DFT results

formula, symmetry, system, functional, remark, result
H/Si(111), -, "reaction SnCl4(g) + H* → SnCl3* + HCl(g) (exchange with a surface group; the two bonds swap partners) at a surface Si atom, in-plane supercell area of 1.15 nm²", r²SCAN+rVV10, not checked against measurements; other bonds change too, "final-state energy with the by-product desorbed, referenced to the isolated reactants -0.21 eV; ΔE_rxn from separated reactants to products still adsorbed on the surface -0.47 eV; ΔE for desorption of the volatile product 0.26 eV"
θ-Al2O3, -, "aluminum vacancy (V_Al), charge -1, spin 1, on the Al site with 4 O at a mean 1.77 Å, about C2h symmetry, nucleus: Al with 4 O at 1.74 to 1.81 Å, 3.36 Å from the atom with the most spin, mean of 4 alike", DD-PBE0 on HSE06 geometries, -, ²⁷Al CQ 7.73 MHz; net unpaired spin inside the atomic Voronoi polyhedron 0.000 electrons
Au, Fm-3m, W on Au's site at the intrinsic stacking fault on (111), r²SCAN, this method missed its lab check, Δγ per 1% of sites (dilute random solution estimate) 6.4 mJ/m²
polar orthorhombic (Pca21) HfO2 with Nd on 6.25% of the cation sites and compensating vacancies on 1.56% of the O sites, -, "(001) film at -2% biaxial strain, one quasi-random Hf30Nd2O63 cell, single domain, axis 1 the long one and 3 along the polarization as counted from fluorite", r²SCAN, not checked against measurements, elastic constant C11 426 GPa; elastic constant C22 390 GPa; elastic constant C33 415 GPa; elastic constant C23 144 GPa; elastic constant C13 135 GPa; elastic constant C12 182 GPa